HISS run on O vacancy with 2 neighbouring Al substituted for 2 Hf, in the near-interface region of the monoclinic HfO2(001)/amorphous SiO2 stack, 0.2 Å from interface 1 in m-HfO2 (remark: one site in one model; the defect moves or rebonds away from this site; a nearby site is lower; a lower state of another sort isn't counted; a hybrid's energy for a metal is a doubtful reference; not checked against measurements) finished: passivation reaction energy (negative if exothermic) exchanging atoms with fcc Al and hcp Hf (Fermi level at mid-gap of monoclinic HfO2) = 6.71 eV